Calculated properties

crystal  symmetry  system  theory  remark  result
MoSi2  I4/mmm  interstitial Mo  PBEsol + transition-state theory with r2SCAN vibrations  the same calculation in r2SCAN missed its lab check on diffusion in compounds; its lowest form is Mo on Si's site plus Si interstitial; a lower path may exist  lg D of the defect itself, ⊥ c, 300 °C, D in cm² s⁻¹ -11.5
the Si adatom on Si/W-terminated C11b WSi2(103)  -  ideal cut  PBEsol + transition-state theory with r2SCAN vibrations  the same calculation in r2SCAN missed its lab check on pure metals' adatoms; this ideal face wouldn't be stable in equilibrium  base-10 logarithm of the defect diffusion coefficient (cm²/s) parallel to [010] at 300 °C -7.2
single palladium atom adsorbed on the silicon-terminated (001) face of PdSi in the MnP structure  -  lowest-energy termination, no surface reconstruction  PBEsol + transition-state theory with r2SCAN vibrations  the same calculation in r2SCAN missed its lab check on pure metals' adatoms; its lowest form is 2 × Si vacancy plus 2 × Si adatom plus Pd adatom; a lower path may exist; a lower form of the defect may exist; may depend on the cell's size; this ideal face wouldn't be stable in equilibrium  base-10 logarithm of the defect diffusion coefficient (cm²/s) parallel to [010] at 300 °C -13.7